Compound & Space group & System & Theory & Calculated band gap [eV] \\
\hline
W$_{2}$Co$_{2}$Ni$_{3}$ & Cmmm & parallel spin alignment & DFT (PBEsol) & 0.00 \\